* anti-CdI2-type tantalum hemicarbide, W_Ta center, 1 in 18: PET-MAD-S 1.6 (machine-learned potential) substitutional energy 0.96 eV
* SnPb2O3 (space group P21/m), neutral Li_i center, 24-atom cell, from the pure elements: rev-vdW-DF2 formation enthalpy 0.04 eV
* rutile SnO2 (space group P42/mnm), (001) surface, 4.8 Å film: r²SCAN conduction band minimum below the vacuum level 5.55 eV; vs experimental value: SnO2 (P42/mnm): electron affinity = 4.8 eV
* A15 niobium-germanium, Ga_Ge center, 25% Ga: optB88-vdW density of states within about 0.4 eV of the Fermi energy 1.147 states/eV per atom
* CdI2-type magnesium chloride: vdW-DF-cx bulk modulus B 20 GPa
* TaSiC2 (space group P3m1): PBEsol cell volume per atom 12.2 Å3/atom
* Ni7Co2Mn3 (space group P2/m), neutral V_Ni center (site 4 of 5), 24-atom cell: r²SCAN density of states within about 0.4 eV of the Fermi energy 0.684 states/eV per atom, spin polarization near the Fermi level -47.16 %, net μ_spin per cell 38.29 μ_B, largest atomic spin magnetic moment 3.618 μ_B
* dihafnium sulfide (Hf2S) (space group P63/mmc), (10-10) face, 8.7 Å film: PBEsol density of states within about 0.2 eV of the Fermi energy 0.880 states/eV per atom